Simulation summary

| Formula | Space group | System | Functional | ΔE_c vs rutile TiO2 (HSE06, most stable face) [eV] | HSE06 valence band offset E_v(rutile TiO2) − E_v(material) [eV] | Limiting carrier injection barrier from rutile TiO2 (HSE06) [eV] |
|---|---|---|---|---|---|---|
| chalcopyrite cadmium silicon arsenide | - | (110)-oriented surface, against: TiO2 | band alignment (HSE06, as a correction to r²SCAN+rVV10) | 1.13 | -3.01 | -3.01 |
| GeWO4 | C2/m | (100) surface, against: TiO2 | band alignment (HSE06, as a correction to r²SCAN+rVV10) | 1.47 | -3.78 | -3.78 |